Sc substituting for Cu in CuSiO3 (Pmma) (8.33% Sc) was studied in r²SCAN+D3(BJ) (remark: not the ground state), where its calculated HOMO-LUMO gap equals 0.000 eV. Within HSE06 hybrid DFT, Ge substituting for Ga (site 4 of 4) in Ga2S3 (Cm) (1 in 12) is found to have a calculated HOMO-LUMO gap of 0.736 eV, a net spin magnetization integrated over the cell of 1 μ_B and a highest spin moment of any atom of 0.191 μ_B. Within r2SCAN meta-GGA, As replacing S in SnCdAg2S2Se2 (Fmm2) (1-in-8 replacement) is found to have a calculated HOMO-LUMO gap of 0.000 eV. A neutral missing O atom (next to 1 Hf and 2 Ti) in VTiHf2O8 (Pmmm) (36 atoms per supercell) was studied in HSE12s, where its calculated HOMO-LUMO gap equals 0.730 eV, its net spin magnetization integrated over the cell equals 5 μ_B and its highest spin moment of any atom equals 1.645 μ_B. Hg replacing Tl in Tl2SrO2 (R-3m) (1-in-14 replacement) was studied in SCAN0, where its calculated HOMO-LUMO gap equals 1.866 eV, its net spin magnetization integrated over the cell equals 1 μ_B and its highest spin moment of any atom equals 0.288 μ_B. Fe replacing Ti in 1T-TiS2 (25% Fe-doped) was studied in PBE0 (remark: doubtful: the run may have ended in a false, metastable or unconverged electronic or spin state), where its calculated HOMO-LUMO gap equals 0.000 eV, its net spin magnetization integrated over the cell equals 2 μ_B and its highest spin moment of any atom equals 2.683 μ_B. Cl replacing S (4-fold site) in NiScLaS3 (P2_1/m) (1-in-12 replacement) was studied in DFT (PBEsol), where its calculated HOMO-LUMO gap equals 0.000 eV. S replacing P (next to 4 Nb and 2 Ta) in ordered Ta0.5Nb0.5P (Pc) (12.5% S-doped) was studied in r2SCAN meta-GGA, where its calculated HOMO-LUMO gap equals 0.000 eV. Within vdW-DF-cx, Sb substituting for Sn in Si5Ge4Sn (C2) (25% Sb) is found to have a calculated HOMO-LUMO gap of 0.000 eV. F replacing O in WCaO4 (I4_1/amd) (1-in-24 replacement) was studied in r²SCAN0, where its calculated HOMO-LUMO gap equals 3.596 eV and its net spin magnetization integrated over the cell equals 1 μ_B. A neutral missing Te atom (next to 3 Ge) in hexagonal Ge2Bi2Te5 (36 atoms per supercell) was studied in r²SCAN+rVV10, where its calculated HOMO-LUMO gap equals 0.000 eV. Within r²SCAN+D3(BJ)-ATM, Zn replacing N in CuBC4N4 (P-43m) (1-in-16 replacement) is found to have a calculated HOMO-LUMO gap of 0.713 eV.